{"formula": "AlB2-type HfB2", "sg": "P6/mmm", "xc": "LDA (VWN)", "N(E) within ~0.2 eV of EF [states/eV per atom]": 0.101}
{"formula": "ordered W0.5Mo0.5O3", "sg": "Amm2", "case": "+1% isotropic strain within the (001) plane", "xc": "CHGNet 0.3.0 (machine-learned potential)", "strain energy [meV/atom]": 2.229, "average in-plane normal stress (+ tensile, − compressive) [GPa]": 2.416}
{"formula": "TiZr2TaSe8", "sg": "C2/m", "case": "+0.75% isotropic strain within the (100) plane", "xc": "PBE+D3(BJ)", "maximum distance from Se to its first-shell neighbors [Å]": 2.667, "strain along the (100) plane normal [%]": -0.332}
{"formula": "MnZnAsF", "sg": "P3m1", "case": "under 6 GPa pressure", "xc": "PBEsol", "mean atomic volume [Å³/atom]": 17.4}
{"formula": "LiMg2Pt", "sg": "Fm-3m", "xc": "PBE", "remark": "without LO-TO splitting", "top zone-centre optical mode [cm-1]": 356}
{"formula": "SrHCl", "sg": "P4/nmm", "xc": "GW (G0W0 from LDA)", "theoretical band gap [eV]": 6.04}
{"formula": "In3GaN3As", "sg": "P3m1", "case": "+1% isotropic strain within the (11-20) plane", "xc": "PBEsol", "lowest optical phonon frequency at Γ (imaginary shown as negative) [cm-1]": 24.75}
{"formula": "W15Co", "sg": "Pm-3m", "xc": "PET-OMat-S (machine-learned potential)", "mean atomic volume [Å³/atom]": 15.9}
{"formula": "zinc-blende ZnS", "sg": "F-43m", "case": "+1% uniaxial strain along [110]", "xc": "PET-MAD-S 1.6 (machine-learned potential)", "strain energy [meV/atom]": 0.577, "uniaxial stress σ (positive in tension) [GPa]": 0.931}
{"formula": "WCrP2I2", "sg": "P-6m2", "case": "at the lattice parameters of WMoP2I2", "xc": "r2SCAN", "remark": "doubtful", "N(E) within ~0.2 eV of EF [states/eV per atom]": 0.677}
{"formula": "Hf2Co12P7", "sg": "P-6", "case": "no spin", "xc": "PBEsol", "mean atomic volume [Å³/atom]": 11.1}
{"formula": "Cd2Zn2S3Se", "sg": "P3m1", "case": "+1.5% isotropic strain within the (0001) plane", "xc": "PET-OMAD-S (machine-learned potential)", "mean atomic volume [Å³/atom]": 23.1}
{"formula": "Th2CeO6", "sg": "Immm", "case": "uniaxial [001] strain of +1.6%", "xc": "r2SCAN", "remark": "doubtful", "directionally averaged hole effective mass (harmonic mean) [m0]": 1.313}
{"formula": "Li6In5Al", "sg": "P3m1", "xc": "PBE", "a [Å]": 4.815, "c [Å]": 11.72, "crystal density [g cm⁻³]": 4.538, "avg. NN distance rNN [Å]": 2.882}
{"formula": "Zn4S2SeTe", "sg": "P3m1", "case": "P3m1 order with 10% unlike pairs", "xc": "WC", "remark": "doubtful: it includes the strain energy of another functional's geometry", "ΔE relative to the P3m1 ordered structure (20% unlike pairs) [meV/atom]": 0.168}
{"formula": "Ni2PCl", "sg": "P-4m2", "xc": "WC", "remark": "without LO-TO splitting", "top zone-centre optical mode [cm-1]": 502}